First-principles data

Q: What does harmonic transition-state theory on RPBE//rev-vdW-DF2 give for the decomposition of surface-bound H2 to 2 surface-bound hydrogen atoms on Rh(211) already carrying 15.0 H per nm² (surface cell area 1.07 nm²) (remark: a pose with a barely broken bond is lower; an adsorbed state may be short-lived; only a state on top of the layer, and a chemisorbed one may have been missed; it may split as it lands; getting through the layer probably has a higher barrier)?
A: The log10(k1/s⁻¹), forward step, T = 200 °C is 8.7, the log10(k1/s⁻¹), forward step, T = 300 °C is 8.9 and the log10(k1/s⁻¹), forward step, T = 400 °C is 9.0.

Q: What does harmonic transition-state theory on optB88-vdW//rev-vdW-DF2 give for SiHCl2* → SiHCl* + Cl* on Si-terminated HfSi(210) (b < c < a) (remark: the same calculation in rev-vdW-DF2 missed its lab check on barriers)?
A: The log10(k1/s⁻¹), forward step, T = 200 °C is 11.9, the log10(k1/s⁻¹), forward step, T = 300 °C is 12.1, the log10(k1/s⁻¹), forward step, T = 400 °C is 12.2 and the log10 of the reverse reaction rate per site in s⁻¹ at unit coverages and 300 °C is 8.8.

Q: What does harmonic transition-state theory on r2SCAN+rVV10//rev-vdW-DF2 give for the reaction Cu(P(CH3)3)(acac)* + H* → Cu(P(CH3)3)* + Hacac* on Al-terminated θ-CuAl2(001) (Hacac: acetylacetone (enol), acac: acetylacetonate) (remark: the same calculation in rev-vdW-DF2 missed its lab check on barriers; a bond is so stretched that an adsorbate may be little more than its pieces; the barrier may be far too high, as the path may not begin at the reactant's lowest pose; probably too high; only an estimate, as no saddle converged)?
A: The base-10 logarithm of the per-site forward rate constant in s⁻¹ at 200 °C and unit coverages is -3.5, the base-10 logarithm of the per-site forward rate constant in s⁻¹ at 300 °C and unit coverages is -0.2 and the base-10 logarithm of the per-site forward rate constant in s⁻¹ at 400 °C and unit coverages is 2.1.

Q: What does harmonic transition-state theory on optB88-vdW//rev-vdW-DF2 give for the reaction Co(acac)2* → Co(CH3C(O)CHC(CH2)O)(acac)* + H* on Si-terminated CoSi2(111) (acac: acetylacetonate) (remark: the same calculation in rev-vdW-DF2 missed its lab check on barriers)?
A: The log10(k1/s⁻¹), forward step, T = 200 °C is 11.0, the log10(k1/s⁻¹), forward step, T = 300 °C is 11.6, the log10(k1/s⁻¹), forward step, T = 400 °C is 12.0, the log10 of the reverse reaction rate per site in s⁻¹ at unit coverages and 300 °C is 5.8 and the log10 of the reactive uptake coefficient per gas-surface collision at T = 300 °C is 0.0.

Q: What does harmonic transition-state theory on rev-vdW-DF2 give for the dissociation of adsorbed CH3CH2CHC into adsorbed CH3CHCHC and H on Mo(110) (remark: this method missed its lab check on barriers)?
A: The log10(k1/s⁻¹), forward step, T = 200 °C is 10.9, the log10(k1/s⁻¹), forward step, T = 300 °C is 11.3, the log10(k1/s⁻¹), forward step, T = 400 °C is 11.5 and the log10 of the reverse reaction rate per site in s⁻¹ at unit coverages and 300 °C is 6.1.

Q: What does harmonic transition-state theory on r2SCAN+rVV10//rev-vdW-DF2 give for CH3C(CH2)NCCHN* → CH3C(CH)NCCHN* + H* on Al/Co-terminated CoAl(110) (remark: the same calculation in rev-vdW-DF2 missed its lab check on barriers; the slab's lower magnetic state isn't used)?
A: The log10(k1/s⁻¹), forward step, T = 200 °C is 11.7, the log10(k1/s⁻¹), forward step, T = 300 °C is 12.0 and the log10(k1/s⁻¹), forward step, T = 400 °C is 12.2.

Task: estimate the harmonic transition-state theory on rev-vdW-DF2 result for COH* → CO* + H* on Co/Si-terminated CoSi(100) (remark: this method missed its lab check on barriers; the saddle has no imaginary mode on a rigid slab; the saddle is mainly another motion than the bond's breaking).
Answer: log10(k1/s⁻¹), forward step, T = 200 °C 11.4, log10(k1/s⁻¹), forward step, T = 300 °C 11.6, log10(k1/s⁻¹), forward step, T = 400 °C 11.8 and log10 of the reverse reaction rate per site in s⁻¹ at unit coverages and 300 °C -4.9

Q: What does harmonic transition-state theory on r2SCAN+rVV10//rev-vdW-DF2 give for the decomposition of Si2H6* to SiH3SiH2* and H* on the Sc/Si-terminated (010) surface of ScSi indexed with c < a < b (remark: the same calculation in rev-vdW-DF2 missed its lab check on barriers)?
A: The log10(k1/s⁻¹), forward step, T = 200 °C is 10.7, the log10(k1/s⁻¹), forward step, T = 300 °C is 11.1, the log10(k1/s⁻¹), forward step, T = 400 °C is 11.4, the log10 of the reverse reaction rate per site in s⁻¹ at unit coverages and 300 °C is 7.7 and the log10 of the reactive uptake coefficient per gas-surface collision at T = 300 °C is 0.0.